Y3Pd2Al (space group P4/mmm)
functional: r²SCAN
ρ × λ parallel to the c axis: 16.58 10⁻¹⁶ Ω m²